Calculations on the vapor-phase ligand metathesis of MoO2I2 with AlCl3 giving MoO2ClI and AlCl2I with CCSD(T)//ωB97X-D3(BJ) (remark: not checked against measurements) yield a ΔH of reaction at 298 K of 18.5 kJ mol⁻¹.
With PBE0-D3(BJ)//ωB97X-D3(BJ) (ωB97X-V for some structures), we obtain for the gas-phase oxidative addition MoCp(CO)(NO) + HCl → MoHCpCl(CO)(NO) (remark: the same calculation in ωB97M-V missed its lab check on transition metals' reaction enthalpies) a ΔH of reaction at 298 K of -161.7 kJ mol⁻¹.
Calculations on the gas-phase reaction TaCp(CO)4 → Ta(CO)4 + Cp with PBE0-D3(BJ) (remark: not checked against measurements) yield a molar reaction enthalpy at 298 K of 505.2 kJ mol⁻¹ and a Δ_rS(298 K, 1 bar) of 208 J/(mol K).
With PBE0-D3(BJ)//ωB97X-D3(BJ), we obtain for the oxidative addition reaction RhCl3 + NH3 → RhH(NH2)Cl3 in the gas phase (remark: the same calculation in ωB97M-V missed its lab check on transition metals' reaction enthalpies; a ground state's spin is unsure; a species has a lower, rearranged form) a ΔH of reaction at 298 K of 17.6 kJ mol⁻¹.
Calculations on the gas-phase ligand exchange SiHCl3 + AlI3 → SiCl3I + AlHI2 with CCSD(T)//ωB97X-D3(BJ) (remark: not checked against measurements) yield a ΔH of reaction at 298 K of 75.0 kJ mol⁻¹.
Calculations on the gas-phase reaction Al(MeCp)I2 → AlI2 + MeCp with RPBE//PBE0-D3(BJ) (remark: not checked against measurements) yield a molar reaction enthalpy at 298 K of 237.5 kJ mol⁻¹.
Calculations on the gas-phase reaction CH3C(CH2)CCH → CH2C(CH2)CCH + H with rev-vdW-DF2//PBE0-D3(BJ) (remark: not checked against measurements) yield a molar reaction enthalpy at 298 K of 368.0 kJ mol⁻¹.
Calculations on the gas-phase reaction cyclo[C(O)CH2CHCHCHCHCHCH] → cyclo[C(O)CHCHCHCHCHCHCH] + H with CCSD(T)//PBE0-D3(BJ) (remark: a species has a lower, rearranged form) yield a molar reaction enthalpy at 298 K of 368.1 kJ mol⁻¹.
Calculations on the gas-phase reaction MoOF4 + SiF(OH)(OSiH3)2 → Mo(OSiF(OSiH3)2)(OH)F4 (second reactant: a molecular model of a silanol beside a fluoride; surface modeled: silica) with PW6B95-D3(BJ)//ωB97X-D3(BJ) (remark: not checked against measurements) yield a ΔH of reaction at 298 K of 11.4 kJ mol⁻¹.
With r2SCAN-D4//PBE0-D3(BJ), we obtain for the gas-phase reaction CH3C(CH3)NCCH → CH3CNCCH + CH3 (remark: not checked against measurements) a molar reaction enthalpy at 298 K of 360.5 kJ mol⁻¹.
Calculations on gas-phase protolytic ligand exchange between Al(CH3)3 and HN(CH3)2 forming Al(N(CH3)2)(CH3)2 and CH4 with PW6B95-D3(BJ)//ωB97X-D3(BJ) yield a ΔH of reaction at 298 K of -102.3 kJ mol⁻¹.
With ωB97M(2)//PBE0-D3(BJ), we obtain for the gas-phase reaction Sn(NEt2)4 → Sn(NHEt)(NEt2)3 + C2H4 (remark: not checked against measurements) an enthalpy change of the reaction at 298 K of 74.8 kJ mol⁻¹.